Calculated properties

Crystal; Space group; Case; Method; Remark; Electron work function [eV]
tetragonal Ag8As; I4/mmm; (100) slab, 8.7 Å thick layer; r²SCAN; doubtful; 4.30
monoclinic HfNi2Te3; C2/m; (001) slab, 14.2 Å thick layer; GGA-PBEsol; -; 4.63
V; -; (111) thin film, ca. 8 Å thick; r²SCAN; -; 3.68
rhombohedral Y2GaTe; R-3m; (11-20) slab, 10.1 Å thick layer; GGA-PBEsol; -; 3.21
monoclinic Sr2InSn; P21/m; (100) slab, 18.7 Å thick layer; r2SCAN+SOC; -; 3.03
monoclinic TiRuO4; P21/c; (001) slab, 7.3 Å thick layer; GGA-PBEsol; -; 5.40
TiV5; Cmmm; (100) surface, 4.3 Å film; HSE; -; 4.44
hexagonal SrAl; P63/mmc; (10-10) slab, 11.6 Å thick layer; HSE; -; 2.70
monoclinic La3PSe2; C2/m; (010) slab, 19.1 Å thick layer; GGA-PBEsol; -; 2.65
tetragonal Mo2RhNi; I4/mmm; (100) slab, 7.5 Å thick layer; rMS-RPBEl; -; 4.20
Zr2Al3; -; (110) thin film, around 9 Å thick, {210} surface in the parent cubic setting; r²SCAN; -; 3.64
ScZrIn; -; (100) thin film, ca. 8 Å thick; HSE; -; 3.02